Calculated properties

trigonal cesium yttrium tin iodide CsYSnI6 [P312, no. 149] | r2SCAN+rVV10 shifted to the HSE06 gap | refractive index at long wavelengths: 2.06 | electronic permittivity: 4.24 | refractive index at 589 nm: 2.19 | birefringence at long wavelengths: 0.060 | birefringence at 589 nm: 0.098 | Abbe number: 10